DFT results

HSE12s run on dihafnium silicide (Hf₂Si) [I4/mcm, tetragonal], W-on-Hf substitution (W_Hf), 1 in 16 finished: density of states N(E) averaged over approximately EF ± 0.4 eV = 0.323 states/eV per atom
LDA run on Al1 In1 Te3 [P2₁/c, monoclinic], (010)-oriented surface, 12.2 Å film (remark: doubtful: it includes the strain energy of another functional's geometry) finished: surface energy = 0.27 J/m2
MVS run on Bi1 Sb5 Te8 [Immm, orthorhombic] finished: density of states N(E) averaged over approximately EF ± 0.4 eV = 0.356 states/eV per atom
N12 run on HfPd2Ag [P4/mmm], (110) surface, 4.8 Å film finished: work function φ = 3.93 eV
HLE16 run on H1 K1 Sn1 [P2₁/m, monoclinic] (remark: doubtful) finished: mean high-frequency relative permittivity = 6.387, long-wavelength index of refraction (isotropic average) = 2.527
r²SCAN run on Al4 Nb2 Y1 [I4/mmm, tetragonal], Ta-on-Nb substitution (Ta_Nb), 1 in 8 finished: a = 6.887 Å, c-axis length = 5.463 Å, average distance from the dopant site to its 10 nearest neighbors = 2.818 Å, volume change per atom = -0.120 %
LDA run on H3 Li3 N2 [Pm, monoclinic], neutral missing H atom (v_H) (site 1 of 2), 32-atom cell finished: net magnetic moment of the simulation cell (spin only) = 1 Bohr magnetons, maximum site-projected spin moment = 0.630 Bohr magnetons
optB88-vdW run on columbite titanium dioxide, La-on-Ti substitution (La_Ti), 1 in 8 finished: net magnetic moment of the simulation cell (spin only) = 0.998 Bohr magnetons, maximum site-projected spin moment = 0.259 Bohr magnetons
PBEsol run on Co4 Mo1 Pt1 [F4̄3m, cubic], neutral missing Pt atom (v_Pt), 24-atom cell finished: density of states N(E) averaged over approximately EF ± 0.4 eV = 1.448 states/eV per atom, DOS spin polarization near EF = -43.99 %, net magnetic moment of the simulation cell (spin only) = 11.96 Bohr magnetons, maximum site-projected spin moment = 0.925 Bohr magnetons
vdW-DF2 run on Cu3 S5 Sc3 Se1 [P31m, trigonal] finished: mixing energy relative to ScCuSe₂ and ScCuS₂ in the P3m1 structure = 0.338 meV atom⁻¹
r²SCAN run on Y2ZrIr3 [P63/mmc] finished: a = 5.706 Å, c-axis length = 8.263 Å, ρ = 12.05 g/cm3, nearest-neighbor distance averaged over all atoms = 2.802 Å, shortest interatomic distance = 2.695 Å
r2SCAN+rVV10 run on Ba2 O8 Zr3 [C2/m, monoclinic], (110)-oriented surface, 11.5 Å film finished: computed smallest valence-to-conduction band gap at the same k-point = 4.329 eV
r2SCAN+D3(BJ)-ATM run on As1 Br1 S1 [P2₁/m, monoclinic], Si-on-As substitution (Si_As), 1 in 8 finished: net magnetic moment of the simulation cell (spin only) = 1 Bohr magnetons, maximum site-projected spin moment = 0.304 Bohr magnetons
r²SCAN run on Co1 Ge2 Ir1 Mn2 Ti2 [P4̄m2, tetragonal], Au-on-Co substitution (Au_Co), 1 in 4 finished: substitution energy = 1.88 eV
SevenNet-l3i5 (machine-learned potential) run on Sc2 Se1 Te1 [R3m, rhombohedral], I-on-Te substitution (I_Te), 1 in 7 finished: substitution energy = 0.89 eV
HSE06 run on Ba1 Bi1 Fe1 La1 O6 [Cm, monoclinic], neutral H interstitial defect (Hᵢ), 30-atom cell finished: net magnetic moment of the simulation cell (spin only) = 13 Bohr magnetons, maximum site-projected spin moment = 4.052 Bohr magnetons
BEEF-vdW run on Al1 La3 Zn2 [P4/mmm, tetragonal], (110)-oriented surface, 5.2 Å film (remark: doubtful: it includes the strain energy of another functional's geometry) finished: surface energy = 0.88 J/m2
r²SCAN run on B3 Cs1 H3 [Fm3̄m, cubic], Si-on-B substitution (Si_B), 1 in 24 finished: net magnetic moment of the simulation cell (spin only) = 1 Bohr magnetons, maximum site-projected spin moment = 0.085 Bohr magnetons
HSE06 run on B1 Ga1 N1 P1, neutral antisite Ga on the B sublattice (Ga_B) in a sheet, 32-atom cell finished: CBM depth below vacuum = 3.69 eV
HSE06 run on Ge2 Ir1 Pt1 [P2₁/m, monoclinic], (001)-oriented surface, 6.2 Å film finished: computed band gap Eg = 0.00 eV
WC run on Ni2AuCu [P4mm], (110) surface, 3.8 Å film (remark: doubtful: it includes the strain energy of another functional's geometry) finished: surface energy = 2.18 J/m2
HSE06 run on Nb6MoCr [I4/mmm], Sb substituting for Cr, 1 in 4 finished: density of states N(E) averaged over approximately EF ± 0.4 eV = 0.825 states/eV per atom
r²SCAN run on Se1 Te1 Ti6 [Pm3̄, cubic] finished: computed band gap Eg = 0.00 eV
HSE06 run on Ag1 Bi1 Zn1 [C2/m, monoclinic] finished: density of states N(E) averaged over approximately EF ± 0.4 eV = 0.209 states/eV per atom
r2SCAN+SOC run on C3 Nb5 W1 [P3m1, trigonal], neutral native C interstitial (Cᵢ), 36-atom cell finished: density of states N(E) averaged over approximately EF ± 0.4 eV = 0.342 states/eV per atom
r²SCAN run on Ba5 Sb3 [P6₃/mcm, hexagonal], neutral missing Ba atom (v_Ba) (14-fold site), 32-atom cell finished: density of states N(E) averaged over approximately EF ± 0.4 eV = 0.337 states/eV per atom
SevenNet-0 (machine-learned potential) run on B2 Ce2 Pt1 Rh5 [I4/mmm, tetragonal] finished: arithmetic mean of the Voigt and Reuss shear moduli = 26.43 GPa, Hill-averaged Young's modulus = 75.79 GPa, maximum phonon frequency at Γ (simulation cell) = 518.2 cm⁻¹, mixing energy relative to CeRh₃B and CePt₃B in the Pm3̄m structure = -28.26 meV atom⁻¹, Hill-averaged Poisson ratio = 0.434
HSE06 run on Ba1 Co1 O8 S2 [C2/m, monoclinic] finished: net magnetic moment μ = 0.25 μ_B/atom
LDA+U run on Ni2GeO4 [Fd-3m], Fe substituting for Ge, 1 in 4 finished: net magnetic moment of the simulation cell (spin only) = 20 Bohr magnetons, maximum site-projected spin moment = 4.103 Bohr magnetons
PBEsol run on Cl6 Cs2 Ti1 Tl1 [R3̄, rhombohedral] finished: maximum site-projected spin moment = 0.822 Bohr magnetons
r²SCAN run on Ca2 S3 Se1 Sn2 [I4/mmm, tetragonal] finished: volume per atom = 24.7 Å^3/atom
SG4 run on Mo1 O6 W1 [Pm, monoclinic], atomically thin sheet, 2 layers finished: computed band gap Eg = 0.80 eV